Computed values

Experimentally, Fe (phase not stated) has a mean surface energy of 1.95 J/m² (crystal-vapour).
Task: estimate the LDA result for a (001) slab of iron (space group No. 225) (10.2 Å thick film) (remark: doubtful: it includes the strain energy of another functional's geometry).
Answer: surface energy 4.34 J/m²

Task: estimate the r2SCAN result for Nb2CSi (space group No. 194).
Answer: formation energy -0.64 eV per atom

Q: What does HSEsol give for a neutral O interstitial in NbPtB (space group Cmcm) (30-atom cell)?
A: The density of states within about 0.4 eV of the Fermi level is 0.279 states/eV per atom.

Task: estimate the optPBE-vdW result for a neutral vacant Ge site in La2AuGe (space group No. 123) (supercell size: 32 atoms, reference: pure elements) (remark: doubtful: it includes the strain energy of another functional's geometry).
Answer: formation energy 1.10 eV

Task: estimate the r²SCAN+rVV10 result for the (100) surface of TaIr (space group I41/amd) (9.7 Å film).
Answer: surface energy 3.56 J/m²

Task: estimate the HSE06 result for Nb2FePtSn2 (space group Fdd2).
Answer: computed widest gap near the Fermi level 1.088 eV and computed gap between filled and empty levels 1.088 eV

Task: estimate the r²SCAN+D3(BJ) result for 2H-niobium diselenide (space group No. 194).
Answer: density of states within about 0.4 eV of the Fermi level 0.712 states/eV per atom

Task: estimate the BEEF-vdW result for a substitutional Te impurity at the Bi site in a sheet of AlBiSe (1-in-12 replacement).
Answer: work function 3.72 eV

Q: What does PBEsol give for a neutral vacant Co site (next to 6 Co, 4 Pt and 2 Rh) in RhCo5Pt2 (space group No. 139) (simulation box of 32 atoms)?
A: The density of states within about 0.4 eV of the Fermi level is 1.282 states/eV per atom, the spin polarisation near the Fermi level is -42.10 %, the net spin moment of the cell is 37.93 μB and the largest spin moment on one atom is 1.913 μB.

Task: estimate the r2SCAN result for a (001) slab of VRh2 (space group No. 62) (15.3 Å thick film).
Answer: surface energy 2.41 J/m²

Q: What does PET-OMat-S (machine-learned potential) give for a (010) slab of CeIrSb (space group No. 62) (4.5 Å thick film)?
A: The surface energy is 0.57 J/m².

Task: estimate the optB88-vdW result for a neutral vacant Pd site (site 3 of 3) in Pt4Pd5In4 (space group No. 2) (supercell size: 26 atoms, reference: pure elements) (remark: doubtful: it includes the strain energy of another functional's geometry).
Answer: formation energy 0.84 eV

Task: estimate the r2SCAN result for a neutral vacant Ga site (next to 1 P and 3 Sb) in In2Ga2PSb3 (space group No. 156) (supercell size: 32 atoms, reference: pure elements) (remark: doubtful).
Answer: formation energy 2.64 eV

Q: What does r2SCAN give for a substitutional Ga impurity at the Ge site (4-fold site) in Ca2Pd4SnGe3 (space group No. 21) (1-in-9 replacement)?
A: The lattice constant a is 6.047 Å, the lattice constant b is 6.059 Å, the lattice constant c is 10.66 Å, the mean distance from the doped site to its 4 nearest neighbours is 2.661 Å and the change in volume per atom is -0.183 %.

Task: estimate the LDA result for Al2Fe25 (space group No. 139) (middle impurity pair).
Answer: density of states within about 0.4 eV of the Fermi level 1.263 states/eV per atom, spin polarisation near the Fermi level -4.89 %, net spin moment of the cell 56.44 μB and largest spin moment on one atom 2.313 μB

Q: What does r2SCAN give for Mg4Zr4Pd3AuIn4 (space group No. 215) (remark: doubtful)?
A: The density of states within about 0.4 eV of the Fermi level is 0.387 states/eV per atom.

Task: estimate the vdW-DF3-opt1 result for a (100) slab of SrPdCuAsSb (space group No. 129) (4.5 Å thick film) (remark: doubtful: it includes the strain energy of another functional's geometry).
Answer: surface energy 0.83 J/m²

Task: estimate the HSE06 result for AlCoNiAg (space group No. 47) (remark: doubtful: it relaxed to a cell whose proportions differ from the given one's by over 8%).
Answer: net magnetic moment 0.45 μB per atom

Q: What does PBEsol give for Li2RhAl (space group F-43m) (remark: doubtful: two programs disagree under PBEsol)?
A: The refractive index at 193 nm is 0.895 and the extinction coefficient at 193 nm is 1.093.

Q: What does PET-OMat-S (machine-learned potential) give for Sc3VIr12 (space group Im-3m)?
A: The volume is 15.0 Å³ per atom.

Task: estimate the PBEsol result for a neutral vacant Cu site in Pd7Cu (space group No. 225) (Pd-rich limit, 32-atom supercell) (remark: doubtful).
Answer: formation energy 1.26 eV

Q: What does HSE06 give for YSc2N3 (space group No. 63)?
A: The computed smallest direct gap is 1.528 eV.

Q: What does BEEF-vdW give for Ta3MoW4B4 (space group No. 38)?
A: The density of states within about 0.4 eV of the Fermi level is 0.422 states/eV per atom.

Task: estimate the HSEsol result for a (100) slab of HfPtNiZn (space group No. 119) (9.9 Å thick film).
Answer: computed band gap 0.00 eV